rev-vdW-DF2 predicts that MoCl5 adsorbed on the Si-terminated Mo3Si(110) surface precovered with 8.9 Si atoms/nm² (slab cell with a surface area of 1.35 nm²) (remark: this method missed its lab check on clean surfaces; it may split as it lands) has a chemisorption or physisorption energy (negative if bound) of -2.80 eV and a change in E_ads with respect to the pristine surface (positive = less strongly bound) of 0.92 eV.
optB88-vdW//rev-vdW-DF2 predicts that Ti(N(CH3)2)2Cl2 adsorbed on Al-terminated Al3Ti(110) precovered with 17.1 H per nm² (slab cell with a surface area of 1.4 nm²) (remark: the same calculation in rev-vdW-DF2 missed its lab check on clean surfaces; the layer rearranges into a higher form than its reference, and a lower one may exist; the search may have missed a lower arrangement of the layer) has a chemisorption or physisorption energy (negative if bound) of -1.53 eV and a change in E_ads with respect to the pristine surface (positive = less strongly bound) of 0.71 eV.
r²SCAN+rVV10//rev-vdW-DF2 gives MoO2(acac)2 adsorbed on Mo(110) precovered with 1.7 acac per nm² (1.75 nm² cell, acac: acetylacetonate) (remark: the same calculation in rev-vdW-DF2 missed its lab check on clean surfaces; the search may have missed a lower arrangement of the layer) a chemisorption or physisorption energy (negative if bound) of -6.17 eV.
rev-vdW-DF2//r²SCAN+rVV10 predicts that Si2H6-adsorbed slab of hydroxylated β-Ga2O3(010) with 5.8 terminal OH and 5.8 bridging OH per nm² (non-dissociative adsorption, θ = 0.73 nm⁻²) (remark: not checked against measurements) has an E_slab+ads − E_slab − E_ads,free of -0.41 eV.
ωB97M-V//r²SCAN+rVV10 gives EtSH adsorbed on fluorinated MgO(111), with 13.1 bridging F per nm² (non-dissociative adsorption, θ = 1.09 nm⁻²) (remark: not checked against measurements) an E_slab+ads − E_slab − E_ads,free of -0.27 eV.
r²SCAN+rVV10 predicts that GaMe3/Ru(10-10) (bare surface) (non-dissociative adsorption, θ = 1.09 nm⁻²) (remark: this method missed its lab check; at best metastable, as a reacted form is lower in r2SCAN+rVV10) has an E_slab+ads − E_slab − E_ads,free of -1.05 eV.
optB88-vdW//rev-vdW-DF2 predicts that Ir(CH2CHCH2)(CO)3 adsorbed on Ir(211) with a precoverage of 7.7 NH nm⁻² (slab cell with a surface area of 1.82 nm²) (remark: the same calculation in rev-vdW-DF2 missed its lab check on clean surfaces; an adsorbed state may be short-lived; it may split as it lands) has a chemisorption or physisorption energy (negative if bound) of -2.97 eV and a change in E_ads with respect to the pristine surface (positive = less strongly bound) of 0.87 eV.
RPBE//rev-vdW-DF2 gives TaI5 adsorbed on Si-terminated TaSi2(10-12) precovered with 11.8 Si per nm² (1.53 nm² cell) (remark: the same calculation in rev-vdW-DF2 missed its lab check on clean surfaces; an adsorbed state may be short-lived) a chemisorption or physisorption energy (negative if bound) of 0.02 eV.
vdW-DF2 gives acetic acid adsorbed on bare Re(0001) (coverage 0.95 per nm², intact) (remark: the same calculation in r2SCAN+rVV10 missed its lab check; at best metastable, as a reacted form is lower in r2SCAN+rVV10) an E_slab+ads − E_slab − E_ads,free of -0.64 eV.
RPBE-D3//r²SCAN+rVV10 gives CO(ads) on diamond(111) with one C–H bond per topmost C atom (non-dissociative adsorption, θ = 1.14 nm⁻²) (remark: not checked against measurements) an E_slab+ads − E_slab − E_ads,free of -0.11 eV.
RPBE//rev-vdW-DF2 predicts that HCl adsorbed on Si-terminated IrSi(011) (axes b < a < c) with 10.2 P per nm² adsorbed beforehand (slab cell with a surface area of 1.57 nm²) (remark: the same calculation in rev-vdW-DF2 missed its lab check on clean surfaces) has a chemisorption or physisorption energy (negative if bound) of 0.05 eV and a change in E_ads with respect to the pristine surface (positive = less strongly bound) of 0.06 eV.
r²SCAN+rVV10//rev-vdW-DF2 gives Al(CH3)3 adsorbed on Al-terminated θ-CuAl2(001) precovered with 2.2 Me-amd per nm² (1.83 nm² cell, Me-amd: N,N'-dimethylacetamidinate) (remark: the same calculation in rev-vdW-DF2 missed its lab check on clean surfaces; the layer has a lower arrangement that the search missed) a chemisorption or physisorption energy (negative if bound) of -1.25 eV.